First-principles data

When Heᵢ diffusion in nickel monosilicide [Pnma] (He kicks out Si and occupies its site en route, parallel to [010], the direction of fastest transport) is calculated with r2SCAN + harmonic transition-state theory (remark: not checked against measurements; most of the impurity would be trapped at vacancies, so a measured diffusivity would be lower), the log10 of the diffusivity in m²/s (100 °C) is -17.1, the log10 of the diffusivity in m²/s (400 °C) is -12.1, the log10 of the diffusivity in m²/s (800 °C) is -9.7, the activation energy of diffusion (Arrhenius slope at 400 °C) is 0.85 eV and the log10 of the diffusion prefactor D0 in m²/s (400 °C) is -5.7.
We ran r²SCAN on rock salt Al0.83Sc0.17N with Y on 4.17% of the cation sites (stress-free, one quasi-random Al38Sc8Y2N48 cell) (remark: the same calculation in HSE06 missed its lab check) and found that its theoretical band gap (counting any defect levels) is 2.17 eV.
When Brᵢ in rhodium metal [Fm3̄m] (p(HBr) = p(H₂) = 1 bar, assuming no compound formation) is calculated with r2SCAN+rVV10 on rescaled r2SCAN geometries (remark: not checked against measurements; the small cell strains the interstitial, raising its energy), the log10 of the solubility in Br atoms per host atom (100 °C) is -108.9, the log10 of the solubility in Br atoms per host atom (400 °C) is -63.0 and the log10 of the solubility in Br atoms per host atom (800 °C) is -41.6.
When O_C in 4H-silicon carbide (4H polytype, C(h) site, q = +1, 1 unpaired electron, no phonon-carrier scattering, directionally averaged) is calculated with r2SCAN + T-matrix and Boltzmann transport (remark: this method missed its lab check on dopants that give free carriers; the defect's scattering is probably a little low; leaves out scattering by the defect's spin or reorientation), the threshold defect concentration (lowering the lattice thermal conductivity at 300 K by 10%) is 5.5e+18 cm⁻³ and the threshold defect concentration (lowering the lattice thermal conductivity at 300 K by 50%) is 9.4e+19 cm⁻³.
We ran scalar-relativistic ωB97M-V on an isolated system of one neutral fluorine atom and one neutral calcium atom (CM-frame energies, classical scattering off the repulsive wall of the lowest electronic state found) (remark: not checked against measurements) and found that its momentum-transfer cross section (at 100 eV) is 2.22 Å², its momentum-transfer cross section (at 300 eV) is 1.28 Å², its momentum-transfer cross section (at 1000 eV) is 0.607 Å² and its momentum-transfer cross section (at 3000 eV) is 0.244 Å².
We ran PBEsol ΔSCF on r2SCAN+rVV10 geometries on a Cl atom (in Cl3Si; bonded to Si; one of 2 alike) of reacted Si2Cl6 (split into Cl2Si (on Ir and O), Cl3OSi (with O from the slab, on Ir) and Cl (on Ir)) on Ir(111) slab with a p(2×2) array of O adatoms in threefold fcc positions (¼ monolayer) (surface coverage 0.98 nm⁻²) (remark: not checked against measurements; other products may be lower; a charge-transfer final state, so the main line may lie higher) and found that its core-level Cl 2p3/2 binding-energy shift (relative to Cl bonded to Si in gaseous Si2Cl6, after adding the adsorbate-free surface's work function) is -0.72 eV.
We ran PBEsol ΔSCF on r2SCAN+rVV10 geometries on a Zn atom (in CH3Zn; bonded to C, and to 2 O of the surface) of reacted ZnMe2 (split into CH3Zn (on O) and CH3 (on In)) on bare a-InGaZnO₄ (surface coverage 0.86 nm⁻²) (remark: not checked against measurements; one small patch, and a learned potential made the glass; other products may be lower) and found that its core-level Zn 2p3/2 binding-energy shift (relative to Zn bonded to 2 C in gaseous ZnMe2) is -1.45 eV.
When the reaction vtms* → Si(CH3)2(CHCH2)* + CH3* on Al-terminated θ-CuAl2(001) (vtms: vinyltrimethylsilane, SiC5H12) is calculated with optB88-vdW//rev-vdW-DF2 (remark: the same calculation in rev-vdW-DF2 missed its lab check), the activation barrier from the adsorbed reactant is 1.69 eV and the energy of the transition state relative to the gas-phase reactant is 0.11 eV.